Simulation summary

r²SCAN+SOC gives YLu3Si4 (space group Cm) a formation energy of -0.87 eV/atom.

PBEsol gives the UAu₂Al₂(110) surface (space group Cmme) (4.3 Å thick layer) (remark: not the ground state) a density of states within about 0.2 eV of the Fermi level of 1.912 states/eV per atom and a spin polarisation near the Fermi level of 58.18 %.

HSE06 predicts that the Mg₅Pt₂(001) surface (space group C2/c) (11.2 Å thick layer) (remark: doubtful: it includes the strain energy of another functional's geometry) has a surface energy of 1.28 J/m2.

r²SCAN gives Ni at the Ge position (Ni_Ge) in hexagonal GeO₂ (doped with 11.1% nickel) (remark: doubtful) a theoretical widest gap near the Fermi level of 1.458 eV. In the lab, undoped GeO2 (hexagonal, quartz type, P3121) shows a band gap of 6.6 eV.

r²SCAN gives a neutral Ar interstitial defect (Arᵢ) in Ti₈CN₄ (space group R3̄m) (26 atoms per supercell) a largest shift of a host atom of 2.876 Å.

LDA predicts that a neutral B interstitial defect (Bᵢ) in Pt₃CuAl₆ (space group P3m1) (relative to the pure elements, supercell of 40 atoms) (remark: doubtful: it includes the strain energy of another functional's geometry) has a formation energy of 2.35 eV.

HSE06 gives Pd at the Rh position (Pd_Rh) in V₄Rh₄Co (space group I4/mmm) (on 1 of 12 sublattice sites) a density of states within about 0.4 eV of the Fermi level of 0.632 states/eV per atom.

WC predicts that the BaIrIn₂(001) surface (space group Cmcm) (4.0 Å thick layer) has a density of states within about 0.2 eV of the Fermi level of 0.918 states/eV per atom.

r²SCAN+SOC gives the YTe₂(100) surface (space group P4/nmm) (19.7 Å thick layer) a work function of 5.36 eV.

HSE06 gives a neutral Se vacancy (5-fold site) in Hf2Se3 (space group P21/m) (30-atom cell) (remark: doubtful: the step to a band edge, which was taken from another method's bands, may not hold here) a theoretical gap between filled and empty levels of 0.080 eV.

rMS-RPBEl predicts that Mg at the Ca position (Mg_Ca) in CaRhGe₃ (space group I4mm) (on 1 of 5 sublattice sites) (remark: doubtful: it includes the strain energy of another functional's geometry) has a substitution energy of 1.94 eV.

HSE06 gives the t-HfO₂(101) surface (14.6 Å thick layer) an electron affinity of 1.84 eV. In the lab, HfO2 (phase not stated) shows an electron affinity of 2.5 eV.

AM05 predicts that MoPd2Ge3 (space group Pmc21) has a density of states within about 0.4 eV of the Fermi level of 0.315 states/eV per atom.

r²SCAN predicts that BaGe7As3P9 (space group P1) has a volume of 22.5 Å³/atom.

SOGGA predicts that a neutral Sb-on-P antisite defect (Sb_P) (site 2 of 3) in Ga₇P₃As₂Sb₂ (space group Cm) (relative to the pure elements, supercell of 42 atoms) (remark: doubtful: it includes the strain energy of another functional's geometry) has a formation energy of 0.40 eV.

SevenNet-l3i5+D3(BJ) (machine-learned potential) predicts that SrSiAs2O8 (space group C2/m) has a formation energy of -1.99 eV/atom.

r²SCAN predicts that the YScO₃(001) surface (space group Pnma) (8.1 Å thick layer) has a surface energy of 1.55 J/m2.

r²SCAN+rVV10 gives the SrSbO₂Cl(010) surface (space group P2₁/m) (4.2 Å thick layer) an electron affinity of 2.73 eV.

r²SCAN gives the SrAg₂Zn(112̄0) surface (space group R3m) (4.5 Å thick layer) a mean distance to the nearest neighbour of 2.790 Å, a distance between the film's outermost nuclei of 2.403 Å and a shortest distance between two atoms of 2.618 Å.

MVS gives MnAl₃ (space group P4₂/mnm) a magnetic moment of 0.25 μB/atom.

HSE06 predicts that the CrPdAs(001) surface (space group Pnma) (7.5 Å thick layer) has a magnetic moment of 1.13 μB/atom.

r²SCAN gives the HfZrN₂(112̄0) surface (space group P6̄m2) (7.9 Å thick layer) a density of states within about 0.2 eV of the Fermi level of 0.456 states/eV per atom.

PBEsol predicts that the Co₂AgCu(100) surface (space group I4/mmm) (3.6 Å thick layer) has a work function of 4.63 eV.

r²SCAN gives a neutral O vacancy (V_O) (site 3 of 5) in MgSn₂O₅ (space group Cmc2₁) (relative to the pure elements, supercell of 32 atoms) a formation energy of 4.43 eV.